Within BLYP, Zr5Se7O (space group R3m) (remark: doubtful: it includes the strain energy of another functional's geometry) is found to have an enthalpy of mixing ΔH_mix from the R-3m end members Zr5O8 and Zr5Se8 of -1.508 meV atom⁻¹.